Relaxed structures from a DFT study of W on Si's site at the C core of the Lomer edge dislocation in SiC (F-43m)

They can include metastable forms and reference structures, such as a clean host or a free molecule. Learned potentials proposed many of the starting structures, and made any amorphous part.

The defect in the dipole's cell (C280Si279W, net moment 2 μB), relaxed in r2SCAN:
560
Lattice="15.3561 -15.482 -1.5404 15.3562 15.482 1.5401 0 0 12.3218" pbc="T T T"
Si 15.312 -13.829 0
C 13.912 -12.663 0
C 16.968 -12.735 0
Si 15.747 -9.398 0
Si 18.826 -9.442 0
Si 12.738 -9.321 0
Si 9.73 -9.209 0
C 20.431 -8.352 0
C 14.276 -8.263 0
C 17.313 -8.302 0
C 8.189 -8.196 0
C 11.272 -8.208 0
Si 6.65 -5.163 0
Si 9.726 -5.16 0
Si 12.733 -5.067 0
Si 15.731 -4.984 0
Si 18.821 -4.943 0
Si 21.966 -4.877 0
Si 25.121 -4.88 0
C 8.188 -4.176 0
C 5.179 -4.062 0
C 11.195 -4.054 0
C 14.163 -3.902 0
C 17.215 -3.856 0
C 20.34 -3.786 0
C 26.748 -3.793 0
C 23.544 -3.692 0
Si 7.036 -1.04 0
Si 9.334 -1.034 0.001
Si 4.179 -0.686 0.002
Si 12.196 -0.673 0
Si 1.125 -0.591 0.002
Si 15.249 -0.579 0
Si 18.355 -0.511 0
Si 28.729 -0.523 0.002
Si 21.551 -0.361 0
Si 25.534 -0.369 0.002
C 15.065 -14.917 1.537
Si 14.07 -11.574 1.536
Si 17.123 -11.639 1.535
C 18.758 -10.562 1.54
C 15.663 -10.497 1.52
C 12.678 -10.378 1.541
Si 8.189 -7.184 1.54
Si 11.273 -7.186 1.541
Si 14.285 -7.192 1.537
Si 17.325 -7.188 1.538
Si 20.435 -7.201 1.54
Si 23.544 -7.207 1.54
C 6.642 -6.177 1.54
C 9.735 -6.176 1.541
C 12.776 -6.114 1.539
C 15.787 -6.078 1.54
C 18.868 -6.069 1.539
C 21.989 -6.034 1.54
Si 8.187 -3.173 1.54
Si 5.252 -3.022 1.54
Si 11.121 -3.01 1.539
Si 14.039 -2.816 1.539
Si 17.096 -2.753 1.539
Si 20.259 -2.66 1.538
Si 26.83 -2.67 1.54
Si 23.545 -2.537 1.54
C 6.77 -2.05 1.54
C 9.601 -2.044 1.54
C 3.931 -1.767 1.54
C 12.444 -1.754 1.54
C 15.464 -1.666 1.54
C 18.56 -1.607 1.539
C 28.527 -1.619 1.54
C 21.773 -1.476 1.539
C 25.312 -1.485 1.54
Si 6.233 1.434 1.54
Si 10.14 1.437 1.541
Si 3.048 1.589 1.54
Si 13.327 1.6 1.541
Si 16.417 1.664 1.541
Si 27.644 1.749 1.54
Si 19.439 1.76 1.54
Si 22.254 2.087 1.54
Si 24.831 2.083 1.54
C 8.187 2.41 1.54
C 4.778 2.654 1.54
C 11.595 2.657 1.541
C 14.763 2.758 1.541
C 17.815 2.831 1.541
C 20.701 3.049 1.54
C 26.386 3.044 1.54
C 23.544 3.322 1.54
Si 6.621 5.946 1.54
Si 9.753 5.946 1.54
Si 12.903 6.039 1.54
Si 15.984 6.085 1.54
Si 18.994 6.162 1.54
Si 22.003 6.274 1.54
C 8.187 7.111 1.54
C 11.299 7.129 1.54
C 14.417 7.177 1.54
C 17.455 7.217 1.54
C 20.462 7.274 1.54
Si 18.997 10.407 1.54
Si 12.911 10.532 1.54
Si 16 10.49 1.54
C 14.516 11.619 1.54
C 17.567 11.572 1.54
Si 15.745 -9.401 3.047
Si 15.31 -13.833 3.075
C 13.897 -12.681 3.064
C 16.976 -12.75 3.063
Si 18.827 -9.44 3.081
Si 12.737 -9.322 3.081
Si 9.729 -9.209 3.081
C 20.432 -8.35 3.081
C 14.275 -8.263 3.077
C 17.313 -8.301 3.08
C 8.188 -8.196 3.081
C 11.271 -8.208 3.081
Si 6.65 -5.163 3.081
Si 9.725 -5.159 3.08
Si 12.728 -5.06 3.074
Si 15.732 -4.98 3.077
Si 18.83 -4.933 3.073
Si 21.97 -4.875 3.079
Si 25.123 -4.88 3.08
C 8.187 -4.175 3.08
C 5.179 -4.062 3.081
C 11.191 -4.05 3.077
C 14.163 -3.9 3.078
C 17.217 -3.854 3.078
C 20.346 -3.78 3.076
C 26.749 -3.793 3.081
C 23.546 -3.691 3.08
Si 7.037 -1.04 3.08
Si 9.335 -1.036 3.081
Si 4.179 -0.686 3.079
Si 12.197 -0.674 3.08
Si 1.125 -0.591 3.079
Si 15.249 -0.58 3.081
Si 18.355 -0.513 3.08
Si 28.729 -0.523 3.079
Si 21.55 -0.363 3.08
Si 25.534 -0.369 3.079
C 5.896 0.375 3.08
C 10.477 0.379 3.081
C 2.801 0.502 3.076
C 13.576 0.517 3.081
C 16.664 0.578 3.081
C 19.761 0.675 3.08
C 27.317 0.66 3.077
C 22.724 1.069 3.08
C 24.36 1.066 3.08
Si 8.187 3.578 3.081
Si 4.906 3.761 3.08
Si 11.468 3.762 3.081
Si 14.608 3.851 3.081
Si 17.658 3.918 3.081
Si 20.609 4.101 3.081
Si 26.478 4.096 3.081
Si 23.544 4.287 3.081
C 6.595 4.784 3.081
C 9.778 4.784 3.081
C 12.971 4.922 3.081
C 16.067 4.993 3.081
C 19.054 5.108 3.081
C 22.014 5.269 3.081
C 25.075 5.268 3.081
Si 11.296 8.278 3.081
Si 14.406 8.288 3.081
Si 17.444 8.285 3.081
Si 20.46 8.294 3.081
C 9.743 9.446 3.081
C 12.864 9.406 3.081
C 15.944 9.398 3.081
C 18.954 9.362 3.081
Si 14.635 12.719 3.081
Si 17.692 12.654 3.08
C 16.267 13.804 3.081
C 15.643 -10.579 4.503
C 15.066 -14.911 4.62
Si 17.134 -11.66 4.599
Si 14.047 -11.601 4.597
C 18.76 -10.558 4.621
C 12.673 -10.382 4.619
Si 8.187 -7.183 4.621
Si 11.269 -7.184 4.619
Si 14.277 -7.17 4.601
Si 17.352 -7.157 4.605
Si 20.446 -7.196 4.618
Si 23.549 -7.206 4.621
C 6.641 -6.177 4.621
C 9.732 -6.174 4.62
C 12.766 -6.1 4.612
C 15.791 -6.073 4.617
C 18.889 -6.048 4.608
C 21.996 -6.03 4.62
Si 8.187 -3.173 4.621
Si 5.251 -3.02 4.621
Si 11.122 -3.012 4.62
Si 14.04 -2.818 4.62
Si 17.097 -2.755 4.62
Si 20.26 -2.661 4.619
Si 26.831 -2.668 4.621
Si 23.546 -2.536 4.62
C 6.77 -2.049 4.62
C 9.601 -2.045 4.621
C 3.93 -1.763 4.621
C 12.444 -1.756 4.621
C 15.464 -1.668 4.621
C 18.56 -1.608 4.62
C 28.528 -1.616 4.62
C 21.774 -1.477 4.62
C 25.315 -1.483 4.62
Si 6.235 1.434 4.62
Si 10.14 1.437 4.621
Si 3.054 1.583 4.614
Si 13.327 1.599 4.621
Si 16.417 1.663 4.621
Si 27.637 1.743 4.613
Si 19.438 1.759 4.621
Si 22.253 2.085 4.62
Si 24.829 2.082 4.62
C 8.189 2.409 4.621
C 4.781 2.654 4.62
C 11.595 2.656 4.621
C 14.763 2.758 4.621
C 17.815 2.83 4.621
C 20.7 3.049 4.621
C 26.383 3.042 4.62
C 23.542 3.321 4.62
Si 6.623 5.946 4.621
Si 9.754 5.946 4.621
Si 12.904 6.039 4.621
Si 15.984 6.085 4.621
Si 18.994 6.162 4.621
Si 22.003 6.274 4.621
C 8.188 7.112 4.621
C 11.3 7.129 4.621
C 14.418 7.177 4.621
C 17.455 7.217 4.621
C 20.461 7.274 4.621
Si 18.997 10.407 4.621
Si 12.911 10.532 4.621
Si 16 10.49 4.621
C 14.517 11.619 4.621
C 17.567 11.572 4.621
Si 15.311 -13.826 6.161
C 13.907 -12.665 6.161
C 16.967 -12.729 6.161
W 15.784 -9.417 6.162
Si 18.867 -9.428 6.161
Si 12.711 -9.328 6.161
Si 9.72 -9.209 6.161
C 20.468 -8.347 6.161
C 8.183 -8.195 6.161
C 11.254 -8.205 6.161
C 14.196 -8.194 6.161
C 17.442 -8.205 6.161
Si 6.649 -5.162 6.161
Si 9.725 -5.159 6.161
Si 12.731 -5.064 6.161
Si 15.733 -4.984 6.161
Si 18.829 -4.937 6.161
Si 21.972 -4.875 6.161
Si 25.124 -4.879 6.161
C 8.186 -4.175 6.161
C 5.178 -4.061 6.161
C 11.193 -4.054 6.161
C 14.164 -3.903 6.161
C 17.218 -3.856 6.161
C 20.346 -3.783 6.161
C 26.749 -3.792 6.161
C 23.547 -3.691 6.161
Si 7.036 -1.04 6.161
Si 9.335 -1.036 6.162
Si 4.178 -0.682 6.161
Si 12.197 -0.675 6.161
Si 1.125 -0.587 6.161
Si 15.25 -0.581 6.161
Si 18.355 -0.513 6.161
Si 28.73 -0.52 6.16
Si 21.55 -0.363 6.161
Si 25.535 -0.367 6.161
C 5.896 0.376 6.161
C 10.477 0.379 6.161
C 2.8 0.51 6.16
C 13.576 0.516 6.161
C 16.664 0.577 6.161
C 19.761 0.674 6.161
C 27.32 0.665 6.16
C 22.723 1.069 6.161
C 24.36 1.066 6.161
Si 8.19 3.577 6.161
Si 4.91 3.761 6.161
Si 11.469 3.762 6.161
Si 14.608 3.851 6.161
Si 17.657 3.918 6.161
Si 20.608 4.1 6.161
Si 26.472 4.094 6.16
Si 23.541 4.286 6.161
C 6.6 4.784 6.161
C 9.781 4.784 6.161
C 12.972 4.921 6.161
C 16.067 4.993 6.161
C 19.053 5.108 6.161
C 22.012 5.269 6.161
C 25.071 5.267 6.161
Si 11.299 8.278 6.161
Si 14.407 8.288 6.161
Si 17.444 8.285 6.161
Si 20.459 8.294 6.161
C 9.747 9.447 6.161
C 12.866 9.406 6.161
C 15.944 9.398 6.161
C 18.954 9.362 6.161
Si 14.635 12.72 6.161
Si 17.691 12.657 6.161
C 16.267 13.807 6.161
C 15.066 -14.911 7.702
Si 17.134 -11.661 7.723
Si 14.047 -11.602 7.725
C 18.76 -10.558 7.7
C 12.673 -10.382 7.703
Si 8.187 -7.183 7.702
Si 11.269 -7.183 7.703
Si 14.277 -7.169 7.721
Si 17.352 -7.157 7.716
Si 20.446 -7.196 7.703
Si 23.549 -7.206 7.701
C 6.641 -6.177 7.702
C 9.732 -6.174 7.702
C 12.766 -6.1 7.711
C 15.791 -6.073 7.705
C 18.889 -6.047 7.714
C 21.996 -6.03 7.702
Si 8.187 -3.173 7.702
Si 5.251 -3.019 7.701
Si 11.122 -3.012 7.702
Si 14.04 -2.818 7.702
Si 17.097 -2.755 7.702
Si 20.26 -2.661 7.702
Si 26.832 -2.668 7.701
Si 23.546 -2.536 7.701
C 6.77 -2.049 7.701
C 9.601 -2.045 7.702
C 3.93 -1.762 7.701
C 12.444 -1.756 7.701
C 15.464 -1.668 7.701
C 18.56 -1.608 7.701
C 28.528 -1.615 7.701
C 21.774 -1.477 7.702
C 25.315 -1.482 7.701
Si 6.234 1.434 7.701
Si 10.14 1.437 7.701
Si 3.049 1.592 7.701
Si 13.327 1.599 7.701
Si 16.417 1.663 7.701
Si 27.641 1.749 7.701
Si 19.438 1.759 7.701
Si 22.252 2.086 7.701
Si 24.829 2.082 7.701
C 8.189 2.409 7.701
C 4.78 2.655 7.701
C 11.596 2.656 7.701
C 14.763 2.758 7.701
C 17.815 2.83 7.701
C 20.7 3.049 7.701
C 26.383 3.043 7.701
C 23.542 3.321 7.701
Si 6.64 5.948 7.701
Si 9.76 5.946 7.701
Si 12.906 6.039 7.701
Si 15.984 6.085 7.701
Si 18.993 6.162 7.701
Si 22 6.274 7.701
C 8.201 7.112 7.701
C 11.304 7.129 7.701
C 14.419 7.177 7.701
C 17.455 7.217 7.701
C 20.459 7.274 7.701
Si 18.997 10.408 7.701
Si 12.912 10.532 7.701
Si 16 10.491 7.701
C 14.517 11.62 7.702
C 17.567 11.573 7.702
C 15.643 -10.579 7.819
Si 15.31 -13.833 9.247
Si 18.827 -9.44 9.241
Si 12.737 -9.322 9.241
Si 9.729 -9.209 9.241
C 20.432 -8.35 9.241
C 14.275 -8.263 9.245
C 17.313 -8.301 9.242
C 8.188 -8.196 9.241
C 11.271 -8.208 9.241
Si 6.65 -5.162 9.242
Si 9.725 -5.159 9.243
Si 12.728 -5.06 9.248
Si 15.732 -4.98 9.245
Si 18.83 -4.933 9.249
Si 21.97 -4.875 9.243
Si 25.123 -4.879 9.242
C 8.186 -4.175 9.242
C 5.178 -4.061 9.241
C 11.191 -4.05 9.245
C 14.163 -3.9 9.244
C 17.217 -3.853 9.244
C 20.346 -3.78 9.246
C 26.749 -3.792 9.241
C 23.546 -3.691 9.242
Si 7.036 -1.04 9.241
Si 9.335 -1.036 9.242
Si 4.178 -0.682 9.241
Si 12.197 -0.674 9.242
Si 1.125 -0.587 9.242
Si 15.249 -0.58 9.242
Si 18.355 -0.513 9.242
Si 28.73 -0.52 9.242
Si 21.55 -0.363 9.242
Si 25.535 -0.368 9.242
C 5.896 0.376 9.241
C 10.477 0.379 9.242
C 2.799 0.51 9.242
C 13.576 0.517 9.242
C 16.664 0.578 9.242
C 19.761 0.675 9.242
C 27.32 0.665 9.243
C 22.723 1.069 9.242
C 24.359 1.066 9.242
Si 8.189 3.577 9.242
Si 4.909 3.761 9.242
Si 11.469 3.762 9.242
Si 14.608 3.851 9.242
Si 17.657 3.918 9.241
Si 20.608 4.1 9.242
Si 26.472 4.094 9.243
Si 23.541 4.286 9.242
C 6.6 4.784 9.241
C 9.781 4.784 9.242
C 12.972 4.921 9.241
C 16.067 4.993 9.242
C 19.053 5.108 9.242
C 22.012 5.269 9.241
C 25.071 5.267 9.242
Si 11.299 8.278 9.241
Si 14.407 8.288 9.242
Si 17.444 8.285 9.242
Si 20.459 8.295 9.242
C 9.747 9.447 9.242
C 12.866 9.406 9.242
C 15.944 9.398 9.242
C 18.954 9.362 9.242
Si 14.635 12.721 9.242
Si 17.691 12.657 9.242
C 16.267 13.809 9.241
C 13.897 -12.681 9.259
C 16.975 -12.75 9.259
Si 15.745 -9.401 9.275
C 15.065 -14.917 10.785
Si 14.07 -11.574 10.786
Si 17.123 -11.639 10.787
C 18.758 -10.562 10.781
C 15.663 -10.497 10.802
C 12.678 -10.378 10.781
Si 8.189 -7.184 10.782
Si 11.273 -7.186 10.782
Si 14.285 -7.192 10.785
Si 17.325 -7.188 10.783
Si 20.435 -7.201 10.782
Si 23.544 -7.207 10.781
C 6.642 -6.178 10.782
C 9.735 -6.176 10.782
C 12.776 -6.114 10.783
C 15.787 -6.078 10.782
C 18.868 -6.069 10.783
C 21.989 -6.034 10.781
Si 8.187 -3.173 10.782
Si 5.251 -3.02 10.782
Si 11.121 -3.01 10.784
Si 14.039 -2.816 10.783
Si 17.096 -2.753 10.783
Si 20.259 -2.66 10.784
Si 26.831 -2.668 10.782
Si 23.545 -2.536 10.782
C 6.77 -2.049 10.782
C 9.6 -2.043 10.783
C 3.93 -1.763 10.782
C 12.444 -1.754 10.783
C 15.464 -1.666 10.783
C 18.56 -1.607 10.783
C 28.528 -1.616 10.782
C 21.773 -1.476 10.783
C 25.315 -1.483 10.782
Si 6.235 1.434 10.782
Si 10.14 1.437 10.782
Si 3.053 1.583 10.789
Si 13.327 1.6 10.782
Si 16.417 1.664 10.782
Si 27.637 1.742 10.789
Si 19.438 1.76 10.782
Si 22.253 2.086 10.782
Si 24.829 2.082 10.782
C 8.189 2.409 10.782
C 4.78 2.654 10.782
C 11.595 2.656 10.782
C 14.763 2.758 10.782
C 17.815 2.831 10.782
C 20.7 3.049 10.782
C 26.383 3.042 10.783
C 23.542 3.321 10.782
Si 6.623 5.946 10.781
Si 9.754 5.946 10.782
Si 12.904 6.039 10.782
Si 15.984 6.085 10.782
Si 18.994 6.162 10.782
Si 22.003 6.274 10.782
C 8.188 7.112 10.781
C 11.3 7.129 10.782
C 14.418 7.177 10.782
C 17.455 7.217 10.782
C 20.461 7.274 10.782
Si 18.997 10.408 10.782
Si 12.911 10.532 10.782
Si 16 10.491 10.782
C 14.517 11.62 10.782
C 17.567 11.573 10.782
C 5.896 0.376 12.322
C 10.477 0.38 12.322
C 2.801 0.503 12.326
C 13.576 0.518 12.322
C 16.664 0.579 12.322
C 19.761 0.675 12.322
C 27.317 0.66 12.326
C 22.724 1.07 12.322
C 24.36 1.066 12.322
Si 8.187 3.578 12.322
Si 4.906 3.761 12.322
Si 11.468 3.762 12.322
Si 14.608 3.851 12.322
Si 17.658 3.918 12.322
Si 20.609 4.101 12.322
Si 26.478 4.096 12.322
Si 23.544 4.287 12.322
C 6.595 4.784 12.322
C 9.778 4.784 12.322
C 12.971 4.922 12.322
C 16.067 4.993 12.322
C 19.054 5.108 12.322
C 22.014 5.269 12.322
C 25.075 5.268 12.322
Si 11.296 8.278 12.322
Si 14.406 8.288 12.322
Si 17.444 8.285 12.322
Si 20.46 8.294 12.322
C 9.743 9.446 12.322
C 12.864 9.406 12.322
C 15.944 9.398 12.322
C 18.954 9.362 12.322
Si 14.635 12.72 12.322
Si 17.691 12.657 12.322
C 16.267 13.807 12.322
